| crystal | space group | system | observed | method | remark | result |
|---|---|---|---|---|---|---|
| AgCdPO4 | I-4 | - | - | DFT (PBEsol) | - | enthalpy of formation -1.53 eV atom⁻¹ |
| ordered Cd0.25Zn0.75Se0.75Te0.25 | R3m | - | - | r2SCAN+rVV10 | - | enthalpy of formation -0.70 eV atom⁻¹ |
| KAg2VO4 | I-42m | - | - | r2SCAN+rVV10 | doubtful: it relaxed to a cell whose proportions differ from the given one's by over 8% | CBM effective mass 1.16 mₑ |
| Nb2CrCu | Fm-3m | - | - | DFT (LDA) | - | DOS near E_F (about ±0.2 eV) 0.862 states/eV per atom |
| As2Se3 | R-3m | (0001) biaxial strain, ε = +3.6% | unstrained As2Se3 (amorphous): optical gap 1.8 eV (bulk glass) | r2SCAN+D3(BJ) | - | calculated E_gap 0.22 eV |
| GeSi10C | P3m1 | (0001) biaxial strain, ε = -2% | - | DFT (PBEsol) | - | lowest optical phonon frequency at Γ (imaginary shown as negative) 63.02 cm⁻¹ |
| ordered HfZn0.5Cd0.5 | P4/mmm | - | - | SCAN | doubtful: it includes the strain energy of another functional's geometry | enthalpy of formation -0.14 eV atom⁻¹ |
| beta-Sn | - | (100) biaxial strain, ε_∥ = +1.6%, ε_⊥ = 0 | - | DFT (LDA) | - | lowest optical phonon frequency at Γ (imaginary shown as negative) 47.08 cm⁻¹ |